First-principles data

RPBE//rev-vdW-DF2 predicts that cyclopentadienyl on the W(110) surface (1.78 nm² of surface per periodic cell) (remark: not checked against measurements) has a mean formation energy per adsorbate (0.6 per nm², against CH4(g) and H2(g)) of 5.31 eV, a mean formation energy per adsorbate (1.1 per nm², against CH4(g) and H2(g)) of 5.37 eV, a mean formation energy per adsorbate (1.7 per nm², against CH4(g) and H2(g)) of 5.41 eV, a mean formation energy per adsorbate (2.2 per nm², against CH4(g) and H2(g)) of 5.46 eV, a mean formation energy per adsorbate (2.8 per nm², against CH4(g) and H2(g)) of 5.55 eV and a mean formation energy per adsorbate (3.4 per nm², against CH4(g) and H2(g)) of 5.84 eV.
PBEsol + dilute-defect thermodynamics gives ScSi (space group Cmcm) (0.2 at.% Si-rich) (remark: the same calculation in r2SCAN missed its lab check on diffusion in compounds; a lower path may exist) an effective activation energy at 300 °C of diffusion by the Si vacancy, formation plus migration (along b) of 7.66 eV, an effective activation energy at 300 °C of diffusion by the Si antisite-vacancy pair, formation plus migration (along b) of 2.74 eV, an effective activation energy at 300 °C of diffusion by the divacancy, formation plus migration (along b) of 5.77 eV and an effective activation energy at 300 °C of diffusion by the Si interstitial, formation plus migration (along b) of 3.66 eV.
r2SCAN ΔSCF on r2SCAN+rVV10 geometries gives a surface Mo atom (bonded to H and 10 Mo, and to C of the adsorbate; level with the adsorbate-free surface's top heavy atom; one of 2 alike) beside reacted EtI (split into C2H5 (on Mo) and I (on Mo)) on uncovered (110) face of molybdenum (at a coverage of 0.89/nm²) (remark: its lab check passed, but had no case like this; other products may be lower) a core-level Mo 3d5/2 binding energy (from the Fermi level, calibrated to one measured line) of 227.70 eV, a core-level Mo 3d5/2 binding-energy shift (relative to the substrate's own line) of -0.20 eV, an initial-state part of the Mo 3d5/2 shift (relative to the substrate's own line) of -0.10 eV and a final-state (screening) part of the Mo 3d5/2 shift (relative to the substrate's own line) of -0.10 eV.
r2SCAN+rVV10 predicts that vacancy-compensated In-doped Pca2₁ HfO2, In on 12.5% of cation sites and vacancies on 3.12% of O sites (fully relaxed, single Hf28In4O62 SQS) (remark: not checked against measurements) has a lattice constant a of 5.229 Å, a lattice constant b of 5.042 Å and a lattice constant c of 5.072 Å.
ωB97M-V/SMD//B3LYP-D4 predicts that aqueous-phase rupture of the Zr–N linkage in Zr(OH)3-NHZr(OH)3, a molecular model of surface-oxidised zirconium nitride, by HF together with H3O⁺ (3 extra explicit H2O, [preassociated etchant] = 1 M, via initial coordination of the entering group to the metal) (remark: this method missed its lab check; the change with temperature is unreliable; rough, as its top isn't a saddle; the metal has fewer neighbors than in many solids, so may react far more easily than its film; the metal may hold too few waters; ωB97M-V's barriers on metals are below measured ones; forms with a further bridge, which can be much lower, were left out) has a Gibbs energy barrier at 80 °C (largest rise from the reactants or any minimum reached first) of 58.0 kJ/mol and a log10 of the Eyring rate per bond in s⁻¹ (80 °C, 1 mol/L of preassociated etchant) of 4.3.
PBEsol ΔSCF on r2SCAN+rVV10 geometries predicts that a surface O atom (bonded to 3 In; 0.5 Å below the surface's top heavy atom; one of 6 alike) of uncovered (111) face of In2O3 in its bixbyite form has a core-level O 1s binding energy (from the vacuum level, calibrated to one measured line) of 535.14 eV and a core-level O 1s binding-energy shift (relative to the substrate's own line) of 0.03 eV.
LAK on r2SCAN geometries predicts that an O atom (bonded to 2 Ga and 1 Zn; 3.46 Å from the defect) at interstitial H (charge -1; as H on metal; nearest metals Zn at 1.8 Å, In at 1.8 Å, Ga at 2.6 Å, Zn at 2.9 Å and Zn at 3.0 Å) in amorphous In-Ga-Zn oxide (In:Ga:Zn = 1:3:2) (remark: such values missed their lab check; a learned potential made the glass; usually not the lowest form at this charge) has a quadrupole coupling C_Q of ¹⁷O of -4.50 MHz.
RPBE//rev-vdW-DF2 gives Mo4O11 (space group P21/c) (remark: not checked against measurements; has imaginary modes; its phonons are doubtful) a harmonic free energy of formation at 200 °C (from solid Mo and O2 gas at 1 bar) of -1.541 eV/atom, a harmonic free energy of formation at 300 °C (from solid Mo and O2 gas at 1 bar) of -1.477 eV/atom and a harmonic free energy of formation at 400 °C (from solid Mo and O2 gas at 1 bar) of -1.413 eV/atom.
r2SCAN+rVV10 predicts that an individual Mo adatom at the Al(111) B-step with triangular microfacets (remark: the adatom is metastable, as it's lower once it enters or rearranges the surface; functionals disagree on its spin) has a distance to the nearest Al atom (at the step's foot) of 2.47 Å and a magnitude of its Hirshfeld spin moment (at the step's foot) of 1.26 μB.
HSE06 on r2SCAN geometries predicts that an O atom (of a hydroxyl; neighbours Ga at 1.90 Å (which has 4 O), In at 2.26 Å (5 O); H at 0.975 Å; 0.97 Å from the defect) at interstitial H (charge -1; as a hydroxyl; nearest metals Ga at 2.3 Å, Ga at 2.8 Å, In at 2.9 Å, Zn at 2.9 Å and In at 3.3 Å) in amorphous In-Ga-Zn oxide (In:Ga:Zn = 2:2:1) (remark: such values missed their lab check; a learned potential made the glass; metals trap two of the electrons, and in HSE06 such forms are almost never as stable as charge +1; includes a lasting rearrangement of the glass) has a quadrupole coupling C_Q of ¹⁷O of 7.29 MHz and a field-gradient asymmetry η of 0.68.
r2SCAN+rVV10 on rev-vdW-DF2 geometries predicts that an ordered monolayer of the thiol C12H10S (R-SH → RS* + ½ H2, R = biphenyl-4-yl) on clean Ag(111) single-crystal surface (areal density 3.47 nm⁻², 1-molecule supercell) (remark: not checked against measurements) has a work function of the uncoated surface of 4.51 eV.
scalar-relativistic r2SCAN gives a free pair of neutral vanadium and tantalum atoms (lowest-energy state found, μ > 0 for Ta(δ+) polarity) a dipole moment (0.7 Å apart) of -2.10 D, a dipole moment (0.8 Å apart) of -0.68 D, a dipole moment (0.9 Å apart) of -0.23 D, a dipole moment (1 Å apart) of -0.13 D, a dipole moment (1.1 Å apart) of -0.15 D and a dipole moment (1.2 Å apart) of -0.20 D.
PBE0-D3(BJ) predicts that gaseous PMe2(nPr) has a shortest P-C distance (centre to ligand) of 1.839 Å, a longest P-C distance (centre to ligand) of 1.847 Å, an intrinsic atomic orbital charge on the central P of 0.56 e and a Bader charge on the central P of 1.53 e.
DD-r2SCAN gives Ga on Zn's site next to N on O's site in InGaZnO4 (space group P2/m) (with its cations ordered, in its lowest form at each charge) (remark: not checked against measurements) a lowest principal value of the elastic dipole (positive if it expands the crystal) (charge 0) of -2.3 eV, a middle principal value of the elastic dipole (positive if it expands the crystal) (charge 0) of -2.0 eV and a highest principal value of the elastic dipole (positive if it expands the crystal) (charge 0) of 0.9 eV.
B3LYP-D4/C-PCM predicts that the intermediate in the aqueous cleavage of the Si-O bond of Si(NH2)(OH)2-OSiH3 (a cluster model of silicon oxynitride) by HF with H3O⁺ (3 further explicit waters, etchant at 1 mol/L, its parts already together, associative path; at this point: adduct) has a Si-O distance (bond to the leaving group) of 1.654 Å, a Si-F distance (new bond) of 1.707 Å and an angle between the new bond and the bond to the leaving group of 94 degrees.
RPBE gives Ta (space group Im-3m) (uniaxial tension along [111] superimposed on a constant hydrostatic tensile stress of 2 GPa, other stress components relaxed, stress and strain relative to the hydrostatic state) (remark: not checked against measurements; in r2SCAN an instability sets in before the peak) an ideal tensile strength (first peak of the true stress) of 25.7 GPa and an engineering tensile strain at the peak stress of 37.5 %.
PBEsol predicts that the band of the bend of OH bonded to Si (mixed with the Si-O stretch of OH bonded to Si; motion of the slab's own bonds; the 4th highest in wavenumber of 4 such; 3 modes per cell) on amorphous SiO2 slab bearing 4.1 OH per square nanometer of surface (cell covering 1.5 square nanometres) (remark: such values missed their lab check in r2SCAN+rVV10; one small patch, and a learned potential made the glass; less sure, as it couples to atoms that were held) has a harmonic wavenumber (intensity-weighted mean) of 836 cm-1.
r2SCAN+rVV10 gives a free-standing (111) film of 5 cation layers cut from monoclinic (P21/c) HfO2 (with 2 × (O replaced by 2 F) on each face per 49 Å² cell) (remark: not checked against measurements) a spacing between cation layers 1 and 2 (counted from the surface, mean of both faces) of 2.826 Å and a spacing between cation layers 2 and 3 (counted from the surface, mean of both faces) of 2.813 Å.
r2SCAN+rVV10 gives a polar o-phase (Pca21) ZrO2 (100) film with 7 layers of metal ions and vacuum on both sides (polar axis along c, clean surfaces) (remark: not checked against measurements) a mean cation Bader charge in cation layer 1 (counted from the surface, mean of both faces) of 2.60 e, a mean cation Bader charge in cation layer 2 (counted from the surface, mean of both faces) of 2.67 e, a mean cation Bader charge in cation layer 3 (counted from the surface, mean of both faces) of 2.68 e and a mean cation Bader charge in cation layer 4 (counted from the surface, mean of both faces) of 2.68 e.
ωB97M-V//r2SCAN+rVV10 gives the reaction Cl* + H* → HCl(g) (recombinative desorption) at the two atoms of one dimer (Si-Cl and Si-H) on Si0.5Ge0.5(001)-2×1 with co-adsorbed H on surrounding sites (cell cross-section 2.46 nm² parallel to the surface) (remark: not checked against measurements; one random arrangement of the alloy) a reaction energy (to the separated products) of 3.15 eV.
B3LYP-D4/C-PCM gives the cleavage of the Si-N bond in Si(NH2)3-NHSiF3 (a Si3N4 model cluster) by aqueous F⁻ (3 additional explicit water molecules, 1 M etchant, associative mechanism) (remark: this method missed its lab check; ωB97M-V's Si-N barriers are far below those from measured etch rates) a Gibbs energy rise at 25 °C (between the two points that set ωB97M-V's barrier) of 86.9 kJ/mol.
transition-state theory on ωB97M-V//PBE0-D3(BJ) predicts that the gas-phase reaction Sb(SiMe3)3 + NH3 → Sb(SiMe3)2(NH2) + SiHMe3 (remark: not checked against measurements; the barrier from the reactants' complex may be much higher) has a log10 of the rate per molecule in s⁻¹ under 100 Pa of the co-reactant (200 °C) of -24.0, a log10 of the rate per molecule in s⁻¹ under 100 Pa of the co-reactant (300 °C) of -19.3 and a log10 of the rate per molecule in s⁻¹ under 100 Pa of the co-reactant (400 °C) of -16.0.
LDA gives the Ruddlesden-Popper form of Sr4Ti3O10 ((001) film at +2% biaxial strain, space group Aea2, the ideal Ruddlesden-Popper cell's axes a ≤ b, single domain at 0 K and fixed strain) (remark: the same calculation in r2SCAN+rVV10 missed its lab check; the cell is polar, so this may be a frozen ferroelectric's response) a mean static permittivity of 80.0, a static permittivity normal to the film of 28.5, a static permittivity along a of 106, a static permittivity along b of 106 and a static permittivity along c of 28.5.
LAK on r2SCAN geometries predicts that an In atom (bonded to 5 O and 1 H; to 6 O without the defect; 2.15 Å from the defect) at an O vacancy holding two H (charge +2; as one H on metal and a hydroxyl; the missing O was bonded to 3 In and 1 Zn; nearest metals Zn at 1.9 Å, In at 2.2 Å, In at 2.2 Å, In at 2.7 Å and Zn at 3.3 Å) in amorphous indium zinc oxide with an atomic In:Zn ratio of 1:1 (remark: such values missed their lab check, which had only other elements; a learned potential made the glass; the structure isn't a minimum in HSE06) has a quadrupole coupling C_Q of ¹¹⁵In of -135 MHz.
transition-state theory on ωB97M-V//PBE0-D3(BJ) gives the gas-phase reaction BCl2(OiPr) → BHCl2 + Me2CO (remark: not checked against measurements) a log10 of the high-pressure rate constant in s⁻¹ (200 °C) of -9.5, a log10 of the high-pressure rate constant in s⁻¹ (300 °C) of -5.5 and a log10 of the high-pressure rate constant in s⁻¹ (400 °C) of -2.7.
rev-vdW-DF2 predicts that CH3CH2OH adsorbed on Rh(111) with a precoverage of 9.9 CO nm⁻² (1.01 nm² of surface per periodic cell) has a shortest bond from adsorbate O to surface Rh of 2.22 Å, a longest C-H bond length within the adsorbate of 1.10 Å, a C-C bond length within the adsorbate of 1.51 Å, a C-O bond length within the adsorbate of 1.47 Å and a O-H bond length within the adsorbate of 0.98 Å.
HSE06 on r2SCAN geometries gives an Rh atom inserted into amorphous Al2O3 (total charge -1, EF halfway between the band edges, sample mean over cells with the metal at each cell's lowest-energy site) (remark: not checked against measurements; a learned potential made the glass) a solution energy (against a free Rh atom) of -0.48 eV.
LDA predicts that wurtzite GaN with Zn on 16.7% of the cation sites and Zr on 16.7% of the cation sites (stress-free, one quasi-random Ga32Zn8Zr8N48 cell) (remark: not checked against measurements) has a lattice constant a of 3.238 Å and a lattice constant c of 5.168 Å.
rev-vdW-DF2//r2SCAN+rVV10 gives InMe3 adsorbed on fluorinated wurtzite ZnO(10-10), with 11.9 F per nm² (molecular adsorption, coverage 0.75 nm⁻²) (remark: not checked against measurements; partly dissociated, with a bond stretched by over 18%; the surface is metastable, as it has a lower form; at best metastable, as a reacted form is lower in r2SCAN+rVV10; a bond of the surface opens) an adsorption energy (negative if bound) of -1.23 eV.
r2SCAN predicts that the point defect O_Ge in Ge (at the measured lattice, charge 0, C2v symmetry, local vibrational mode: the highest of 2, an asymmetric Ge-O-Ge stretch) (remark: a nearby empty level may soften the modes too much) has a harmonic wavenumber of 628 cm-1, a harmonic wavenumber (64-site cell, one k-point) of 606 cm-1 and a harmonic wavenumber (¹⁸O in place of ¹⁶O at the defect's O) of 596 cm-1.
HSE06 gives the point defect Ti_i in β-N4Si3 (M_tot = 2 μ_B at q = 0, M_tot = 1 μ_B at q = -1, metastable state at q = 0) (remark: one charge is never the lowest (negative U)) a transition level above valence band (0/-1) of 3.67 eV and a transition level below conduction band (0/-1) of 2.10 eV.
rev-vdW-DF2 predicts that O adsorbed on the Ru(0001) surface with 1.9 preadsorbed EtCp ligands per nm² (1.59 nm² of surface per periodic cell) has a net Bader charge on the adsorbate of -0.90 e, a work function change on adsorption of -0.07 eV and a highest harmonic wavenumber of the adsorbate of 455 cm-1.